DFT results

formula, symmetry, case, functional, calculated band gap [eV]
Si2C3, I-4m2, at 10 GPa, DFT-HSE06, 2.0
cesium cadmium hydride (Cs2CdH4), I4/mmm, -, TPSS, 2.2
GaAl5PAs5, P3m1, -, evGW0@r2SCAN, 2.2
ordered MgBiAs0.5P0.5, C2, -, WC, 0.2
intermetallic ScTiCo4, F-43m, on the lattice of ScHfCo4, DFT-PBEsol, 0.0
intermetallic TiTaCu4, Immm, -, HISS, 0.0
BeZnS2, P3m1, -3% uniaxial strain along [1-100], PBEsol0, 4.5
Ga3Al3P2Sb4, P3m1, +1.5% uniaxial strain along [11-20], DFT-HSE06, 0.2